Computed values

crystal  symmetry  system  functional  average electron effective mass (G0W0) [m₀]
PdSiSe3  C2/m  -  G0W0 from r2SCAN, with spin-orbit coupling where it matters, averaged at 300 K, over all directions  0.47
AgTaO3  R-3c, No. 167  -  G0W0 from r2SCAN, with spin-orbit coupling where it matters, averaged at 300 K, over all directions  0.53
KBaPbTaO6  F-43m, No. 216  -  G0W0 from r2SCAN, with spin-orbit coupling where it matters, averaged at 300 K, over all directions  0.30
TlBa2NbO6  I4/m, No. 87  -  G0W0 from r2SCAN, with spin-orbit coupling where it matters, averaged at 300 K, over all directions  0.34
ZnInGaGeAs4  I-4, No. 82  -  G0W0 from r2SCAN, with spin-orbit coupling where it matters, averaged at 300 K, over all directions  0.05
ZnInSbTe  Cc  start: r²SCAN, carriers: electrons  G0W0 from r2SCAN, with spin-orbit coupling where it matters, averaged at 300 K, over all directions  0.07
Ca3V2O8  C2/m, No. 12  -  G0W0 from r2SCAN, with spin-orbit coupling where it matters, averaged at 300 K, over all directions  2.11
LiBeP  Pnma, No. 62  start: r²SCAN, carriers: electrons  G0W0 from r2SCAN, with spin-orbit coupling where it matters, averaged at 300 K, over all directions  0.54
ZrSe2S  P21/m  -  G0W0 from r2SCAN, with spin-orbit coupling where it matters, averaged at 300 K, over all directions  0.31
MgZr2SnSe6  R3, No. 146  start: r²SCAN, carriers: electrons  G0W0 from r2SCAN, with spin-orbit coupling where it matters, averaged at 300 K, over all directions  1.17
K2BiTaO6  Fm-3m, No. 225  -  G0W0 from r2SCAN, with spin-orbit coupling where it matters, averaged at 300 K, over all directions  0.28
TlYTe4  I4/mcm, No. 140  start: r²SCAN, carriers: electrons  G0W0 from r2SCAN, with spin-orbit coupling where it matters, averaged at 300 K, over all directions  0.40
Pd2HfS6  P3m1  -  G0W0 from r2SCAN, with spin-orbit coupling where it matters, averaged at 300 K, over all directions  0.61
TlYSe4  I4/mcm, No. 140  start: r²SCAN, carriers: electrons  G0W0 from r2SCAN, with spin-orbit coupling where it matters, averaged at 300 K, over all directions  0.42
Rb2BiTaO6  Fm-3m, No. 225  -  G0W0 from r2SCAN, with spin-orbit coupling where it matters, averaged at 300 K, over all directions  0.27
W3MoTe8  P63/mmc  start: r²SCAN, carriers: electrons  G0W0 from r2SCAN, with spin-orbit coupling where it matters, averaged at 300 K, over all directions  0.59